At the optB86b-vdW on r2SCAN geometries level, ruthenium diffusion via vacancies in cubic Cu (Fm-3m) (occupying the Cu lattice site, associated with a missing Cu atom) shows a Ru magnetic moment at the saddle point of 0.0 μ_B.
According to r²SCAN, Ru migration by the interstitial mechanism in Zr (P63/mmc) has a m_Ru, lowest-energy state of 0.0 μ_B, a relaxation volume in the lowest-energy state of 17.1 Å^3 and a d_min(Ru-Zr) in the lowest-energy configuration of 2.37 Å.